Computed values

* GdIr₂B₂ in Fddd: DFT (r2SCAN) mean Bader charge (Gd) 1.72 e, mean Bader charge (Ir) -0.94 e, mean Bader charge (B) 0.08 e
* Fe₃Co in Cmmm: DFT (r2SCAN) mean Bader charge (Fe) 0.09 e, mean Bader charge (Co) -0.26 e
* SrNi₂Sn₂ in C2/m: DFT (r2SCAN) mean Bader charge (Sr) 1.40 e, mean Bader charge (Ni) -0.50 e, mean Bader charge (Sn) -0.20 e
* La₂IrZn in P2₁/m: DFT (r2SCAN) mean Bader charge (La) 1.28 e, mean Bader charge (Ir) -1.91 e, mean Bader charge (Zn) -0.66 e
* SrPdIn₄ in Cmcm: DFT (r2SCAN) mean Bader charge (Sr) 1.34 e, mean Bader charge (Pd) -1.01 e, mean Bader charge (In) -0.08 e
* ZnBeSe2 in Pmn21: DFT (r2SCAN) mean Bader charge (Zn) 0.82 e, mean Bader charge (Be) 1.64 e, mean Bader charge (Se) -1.23 e
* CsNa₂MoF₆ in P2₁/c: r2SCAN+U mean Bader charge (Cs) 0.92 e, mean Bader charge (Na) 0.91 e, mean Bader charge (Mo) 2.15 e, mean Bader charge (F) -0.82 e
* Ce₅YN₆ in C2/m: DFT (r2SCAN) mean Bader charge (Ce) 1.77 e, mean Bader charge (Y) 1.91 e, mean Bader charge (N) -1.79 e
* Sr2IrSbN in P4/mmm: r2SCAN+rVV10 mean Bader charge (Sr) 1.42 e, mean Bader charge (Ir) -0.19 e, mean Bader charge (Sb) -1.36 e, mean Bader charge (N) -1.29 e
* CsRbFe2Cl8 in C2/m: r2SCAN+U+rVV10 mean Bader charge (Cs) 0.90 e, mean Bader charge (Rb) 0.89 e, mean Bader charge (Fe) 1.62 e, mean Bader charge (Cl) -0.63 e
* Cs₃SrPu₂O₉ in Cm: r2SCAN+U mean Bader charge (Cs) 0.85 e, mean Bader charge (Sr) 1.65 e, mean Bader charge (Pu) 2.68 e, mean Bader charge (O) -1.06 e
* Ba₂Mn₃As₂O₂ in I4/mmm: DFT (r2SCAN) mean Bader charge (Ba) 1.43 e, mean Bader charge (Mn) 0.97 e, mean Bader charge (As) -1.47 e, mean Bader charge (O) -1.41 e
* CsAgLaBr₅ in C2/c: r2SCAN+rVV10 mean Bader charge (Cs) 0.86 e, mean Bader charge (Ag) 0.51 e, mean Bader charge (La) 2.02 e, mean Bader charge (Br) -0.68 e
* Y₂Zn₆Al in C2/m: DFT (r2SCAN) mean Bader charge (Y) 1.57 e, mean Bader charge (Zn) -0.61 e, mean Bader charge (Al) 0.52 e
* Pd2Cu3Ag in P4/mmm: DFT (r2SCAN) mean Bader charge (Pd) -0.28 e, mean Bader charge (Cu) 0.21 e, mean Bader charge (Ag) -0.06 e
* NH₄V(NH₃)O(PO₄) in P2₁: r2SCAN+U+rVV10 mean Bader charge (V) 2.12 e, mean Bader charge (P) 3.87 e, mean Bader charge (O) -1.38 e, mean Bader charge (N) -1.20 e, mean Bader charge (H) 0.48 e
* Fe₂Ir₃Zn in P4/mmm: DFT (r2SCAN) mean Bader charge (Fe) 0.87 e, mean Bader charge (Ir) -0.77 e, mean Bader charge (Zn) 0.57 e
* Sc₂TaAl₉ in P4/mmm: DFT (r2SCAN) mean Bader charge (Sc) 1.25 e, mean Bader charge (Ta) -1.05 e, mean Bader charge (Al) -0.16 e
* Ni₄ZnSn in C2/m: DFT (r2SCAN) mean Bader charge (Ni) -0.17 e, mean Bader charge (Zn) 0.25 e, mean Bader charge (Sn) 0.45 e
* Cs in I4/mmm: DFT (r2SCAN) mean Bader charge (Cs) 0.02 e
* NdAu₃Al₇ in R3̄c: DFT (r2SCAN) mean Bader charge (Nd) 1.53 e, mean Bader charge (Au) -3.53 e, mean Bader charge (Al) 1.30 e
* Ag6GaAl5 in C2/m: DFT (r2SCAN) mean Bader charge (Ag) -0.62 e, mean Bader charge (Ga) -0.19 e, mean Bader charge (Al) 0.78 e
* Zr2NiIr in Pmn21: DFT (r2SCAN) mean Bader charge (Zr) 1.59 e, mean Bader charge (Ni) -1.06 e, mean Bader charge (Ir) -2.13 e
* NaLiAlTi(PO₄)₃ in C2: DFT (r2SCAN) mean Bader charge (Na) 0.91 e, mean Bader charge (Li) 0.92 e, mean Bader charge (Al) 2.63 e, mean Bader charge (Ti) 2.47 e, mean Bader charge (P) 3.91 e, mean Bader charge (O) -1.56 e
* TiPd₂Pt in Amm2: DFT (r2SCAN) mean Bader charge (Ti) 1.63 e, mean Bader charge (Pd) -0.42 e, mean Bader charge (Pt) -0.78 e
* Rb₅Hg₁₉ in I4/m: DFT (r2SCAN) mean Bader charge (Rb) 0.78 e, mean Bader charge (Hg) -0.20 e
* C5H3AgN6 in P21/c: r2SCAN+rVV10 mean Bader charge (Ag) 0.67 e, mean Bader charge (C) 0.65 e, mean Bader charge (N) -0.72 e, mean Bader charge (H) 0.13 e
* ordered Sr₀.₅Ca₀.₅Te in P4/mmm: r2SCAN+rVV10 mean Bader charge (Sr) 1.46 e, mean Bader charge (Ca) 1.50 e, mean Bader charge (Te) -1.48 e
* La₂MgNbO₆ in P2₁/c: DFT (r2SCAN) mean Bader charge (La) 2.11 e, mean Bader charge (Mg) 1.76 e, mean Bader charge (Nb) 2.47 e, mean Bader charge (O) -1.41 e
* Sc₃Ru in Immm: DFT (r2SCAN) mean Bader charge (Sc) 0.97 e, mean Bader charge (Ru) -2.90 e
* Ba₂YAlS₅ in Cmc2₁: r2SCAN+rVV10 mean Bader charge (Ba) 1.49 e, mean Bader charge (Y) 2.01 e, mean Bader charge (Al) 2.32 e, mean Bader charge (S) -1.46 e
* La8P3NSe4 in R-3m: r2SCAN+rVV10 mean Bader charge (La) 1.63 e, mean Bader charge (P) -1.85 e, mean Bader charge (N) -1.88 e, mean Bader charge (Se) -1.40 e